First-principles data

Crystal	Space group	Case	Theory	Ionization energy [eV]
4H-silicon carbide(10-10)	P6₃mc, hexagonal	8.0 Å slab, dangling bonds saturated with H	DFT (LDA)	5.2
AlCl3	C2/m	sheet, 4 layers	r2SCAN+D3(BJ)	8.1